r²SCAN+rVV10 run on TiSn3Ge8Te12 (Cm) finished: maximum on-site magnetic moment = 1.54 Bohr magnetons, magnetic polarization J = 0.00 T, energy by which FM order is favored over the best competing order = -6 meV per magnetic atom
r²SCAN run on FeCr8Mo7F48 (R-3) (remark: the magnetic order is undecided) finished: maximum on-site magnetic moment = 4.00 Bohr magnetons, magnetic polarization J = 0.03 T, energy by which FM order is favored over the best competing order = -17 meV per magnetic atom